Computed values

CCSD(T)//PBE0-D3(BJ) gives the gas-phase reaction PH2(iPr) → PH3 + propene (remark: not checked against measurements) a heat of reaction at 298 K (ΔH, negative if exothermic) of 88.7 kJ mol⁻¹.